Computed values

crystal, space group, system, method, result
A7 Sb, -, +2% biaxial (0001) strain at constant perpendicular cell length, SevenNet-0 (machine-learned potential), strain energy 6.371 meV per atom; average in-plane stress (tensile positive) 1.487 GPa
HfTiO4, P21/m, "+3.6% uniaxial strain along [010], other dimensions held", SevenNet-l3i5+D3(BJ) (machine-learned potential), strain energy 9.130 meV per atom; axial stress under uniaxial loading (tensile positive) 7.116 GPa
monoclinic LaAlTa2S8, "Cm, monoclinic", "(001) biaxial strain, ε = -1%", GGA-PBE, strain energy 1.475 meV per atom; average in-plane stress (tensile positive) -0.983 GPa
ZrPtS4, -, "nanosheet, +2% in-plane uniaxial strain perpendicular to the shortest lattice vector", GGA-PBE, strain energy 1.889 meV per atom; 2D uniaxial stress σ (positive in tension) 0.914 N/m
tetragonal ordered Cd0.5Zn0.5O, "P-4m2, tetragonal", strained +4.5% in shear between [110] and [001], WC, strain energy 2.997 meV per atom; τ 1.535 GPa
sphalerite (ZnS), -, "(001) biaxial strain, ε = -1.5%", Stillinger-Weber (force field), strain energy 2.750 meV per atom; average in-plane stress (tensile positive) -1.600 GPa
monoclinic SbVBr8, "P2, monoclinic", -4.5% biaxial (010) strain at constant perpendicular cell length, SevenNet-l3i5+D3(BJ) (machine-learned potential), strain energy 13.05 meV per atom; average in-plane stress (tensile positive) -1.795 GPa
lonsdaleite Ge, -, +2.4% biaxial (0001) strain at constant perpendicular cell length, PET-MAD-S 1.6 (machine-learned potential), strain energy 11.80 meV per atom; average in-plane stress (tensile positive) 3.238 GPa
orthorhombic Y2ZrO5, "Pnma, orthorhombic", [001] axis strained uniaxially by +3%, GGA-PBEsol, strain energy 5.631 meV per atom; axial stress under uniaxial loading (tensile positive) 4.472 GPa
rhombohedral Co3InSnS2, "R-3m, rhombohedral", strained +1.5% in shear between [11-20] and [0001], PET-OMat-S (machine-learned potential), strain energy 0.650 meV per atom; τ 0.878 GPa
GeSe, -, "sheet, +0.8% uniaxial strain in its plane, at right angles to a shortest lattice vector", GGA-PBE, strain energy 0.381 meV per atom; 2D uniaxial stress σ (positive in tension) 0.256 N/m
MoSSe, P3m1, -3% biaxial strain in the (0001) plane, PBE+D3(BJ), strain energy 28.45 meV per atom; average in-plane stress (tensile positive) -8.419 GPa
hexagonal Na3Cl2Br, "P-6m2, hexagonal", "(0001) biaxial strain, ε = -3%", SevenNet-0 (machine-learned potential), strain energy 7.142 meV per atom; average in-plane stress (tensile positive) -1.651 GPa
cubic AlN, "Fm-3m, cubic", "(111) biaxial strain, ε = +1%", GGA-PBEsol, strain energy 3.554 meV per atom; average in-plane stress (tensile positive) 6.952 GPa
orthorhombic ordered Sn0.5Si0.5Ge2Pb, "Amm2, orthorhombic", +1.5% biaxial (010) strain at constant perpendicular cell length, r²SCAN, strain energy 4.671 meV per atom; average in-plane stress (tensile positive) 1.734 GPa
rhombohedral ordered ScIn0.5Al0.5O3, "R3, rhombohedral", "(0001) biaxial strain, ε = -1%", GGA-PBE, strain energy 2.894 meV per atom; average in-plane stress (tensile positive) -3.861 GPa